magnesium iron fluoride MgFeF4 (C2/c, no. 15), oxygen at the fluorine position (next to 1 Fe and 2 Mg), 1 of 16 replaced; mTASK; net spin moment of the cell: 17 μB; largest spin moment on one atom: 4.103 μB
NbSn2PtTe8 (P2/m); rev-vdW-DF2; volume: 29.4 Å³/atom
intermetallic TiW (Cmme, no. 67), (1 1 0)-oriented surface, 6.4-Å-thick slab; PET-OMAD-S (machine-learned potential); surface energy: 2.79 J/m2
vanadium phosphide V3P (Pm-3n, no. 223), arsenic at the phosphorus position, 1 of 8 replaced; DFT (PBEsol); density of states within about 0.4 eV of the Fermi level: 0.788 states/eV per atom
intermetallic Pd4Ag2Hg (Immm, no. 71); OFR2; density of states within about 0.4 eV of the Fermi level: 0.740 states/eV per atom
intermetallic Ti3Pd4 (I4/mmm, no. 139), (0 0 1)-oriented surface, 10.2-Å-thick slab; rev-vdW-DF2 (remark: doubtful: it includes the strain energy of another functional's geometry); surface energy: 2.44 J/m2
intermetallic Ti2Ni3 (Cmcm, no. 63), platinum at the nickel position (next to 7 Ni and 5 Ti), Pt doping level: 16.7%; hybrid DFT (HSE06); density of states within about 0.4 eV of the Fermi level: 0.451 states/eV per atom
MgCa2BaSi2O8 (P-3, no. 147); mBJ; calculated widest gap near the Fermi level: 7.109 eV; calculated gap between filled and empty levels: 7.109 eV